gaseous IrCl3(OH), name: trichloro(hydroxo)iridium by binary-encounter-Bethe (BEB) theory on G0W0 levels//ωB97X-D3(BJ) (remark: not checked against measurements) → electron-impact ionisation rate coefficient for Maxwellian electrons at kT = 2 eV 3.3e-16 m³/s, electron-impact ionisation rate coefficient for Maxwellian electrons at kT = 3 eV 3.1e-15 m³/s, electron-impact ionisation rate coefficient for Maxwellian electrons at kT = 5 eV 2.2e-14 m³/s, electron-impact ionisation rate coefficient for Maxwellian electrons at kT = 10 eV 1.2e-13 m³/s
TaN/o-Hf0.5Zr0.5O2/TaN stack in short circuit ((001)-oriented Pca2_1 film, Ta-terminated (111) electrodes), 8 cation planes thick, ordered alloy, rock-salt TaN strained to fit the film, abrupt single-domain model, polarization counted from cubic fluorite, with 1/2 O added and 1/2 H added for each outermost cation at its top interface by RPBE on r²SCAN+rVV10 geometries (remark: not checked against measurements; an electrode reconstructed) → E_up − E_down per unit area 0.05 J/m^2
substitutional Ni (for Al) at the Al3Sc(111)‖BLG coincidence interface, one solute per 0.87 nm² of interface, 3:16 surface-cell match, rotation angle 30°, graphene under 1.8% and 1.8% in-plane strain by rev-vdW-DF2 (remark: not checked against measurements; an idealized interface, with no sites tried inside the graphene) → minimum segregation energy over all sites, relative to a substitutional site in bulk Al3Sc (negative if bound) 0.56 eV
zincblende Si0.5Ge0.5, B(Ge)–O(i) complex, an ordered alloy, charge -1, Cs symmetry, atom: the defect's O, with 1 B and 1 Si as neighbours by DFT-r2SCAN → highest single-atom vibrational wavenumber with all other atoms frozen 1016 cm⁻¹, Einstein wavenumber along the intermediate principal axis (all other atoms fixed) 177 cm⁻¹, Einstein-oscillator wavenumber ν̃_E for one atom vibrating along its axis of smallest force constant in an otherwise rigid lattice 148 cm⁻¹
corundum (aluminum(III) oxide), C(O)–Zn(Al) complex, charge 0, spin 1/2, about C1 symmetry, nucleus: C with 1 O at 1.57 Å and 3 Al at 1.94 to 2.04 Å, part of the defect and with the most spin by PBEsol on HSE06 geometries (remark: this charge is never the stable one) → isotropic ¹³C hyperfine coupling constant 53.8 MHz, ¹³C anisotropic hyperfine parameter b (A∥ = a + 2b) 64.9 MHz, N↑ − N↓ in the atom's Voronoi cell 0.630 electrons
amorphous In-Ga-Zn oxide (In:Ga:Zn = 1:2:1), Ga atom (with a share of the trapped electrons; neighbours O at 1.85, 1.92 and 1.97 Å; nearest metal Zn at 2.44 Å; 1.44 Å from the defect) at an O vacancy with one H 2.4 Å away (charge -1; as H on metal; the missing O was bonded to 3 Ga; the metals nearest to the vacant site are Ga at 1.4 Å, Zn at 2.0 Å, Ga at 2.3 Å, Zn at 3.0 Å and Ga at 3.2 Å) by HSE06 ΔSCF on r²SCAN geometries (remark: not checked against measurements; a learned potential made the glass; metals trap two of the electrons, and in HSE06 such forms are almost never as stable as charge +1; without the cell's charged background, about 0.2 eV higher per unit of positive charge) → Ga 2p chemical shift in binding energy, referenced to the average of all Ga sites in the defect-free film -0.63 eV
ferroelectric lithium metaniobate, B(Nb) center by DD-RSH-CAM (remark: the carriers may be the host's own; a charge may not be stable) → q_max (stable charge states) 4 e
Ca,Nb-codoped polar orthorhombic ZrO2 (Pca2₁) with 3.12% Ca and 6.25% Nb on the cation sites, 0 GPa, one Zr29Nb2CaO64 quasirandom supercell, spatially uniform +P to −P switching, cross-plane oxygen motion through Pbcm by r²SCAN+rVV10 → mean anion displacement between the two polarization states, relative to the cations 0.695 Å, Z* of an anion averaged over its travel -2.02 e
amorphous Ga-Zn mixed oxide with a molar Ga-to-Zn ratio of 5:1, O atom (bonded to 3 Ga; 3.29 Å from the defect) at an O vacancy with one H 3.9 Å away (charge -1; as H on metal; the missing O was bonded to 2 Ga and 2 Zn; the metals nearest to the vacant site are Ga at 1.4 Å, Ga at 1.7 Å, Ga at 2.1 Å, Ga at 3.0 Å and Ga at 3.6 Å) by HSE06 on r²SCAN geometries (remark: such values missed their lab check; a learned potential made the glass; metals trap two of the electrons) → ¹⁷O C_Q 5.50 MHz
interstitial Ge in amorphous TiO2, charge state q = +2, electron chemical potential at midgap, average over the cells' most stable sites by HSE06 on r²SCAN geometries (remark: not checked against measurements; a learned potential made the glass) → insertion energy relative to an isolated Ge atom -5.38 eV
diamond cubic Si (space group Fd-3m), B on Si's site next to Pt on Si's site, net spin 1 μB at charge 0 and 0 μB at charge -1 by DFT-r2SCAN (remark: this method missed its lab check) → acceptor ionization energy (0/−1) 0.55 eV, acceptor level (0/−1) below E_c 0.22 eV
amorphous TiSi2O6, one NO molecule, at one cell's bottleneck, in a ring of 7 Si and 7 O atoms, centred 1.76 Å from the nearest atom of the undisturbed glass, closest contact N to O 2.48 Å, at the transition state by r²SCAN+rVV10 (remark: a learned potential made the glass; the search can miss sites where the gas takes an electron or reacts) → net charge of the molecule from Bader analysis -0.06 e, spin population on the molecule normalised to that of the free molecule 0.97, bond length of the molecule 1.171 Å, max. atomic displ. (host atoms) 0.99 Å, distortion energy of the glass matrix 0.30 eV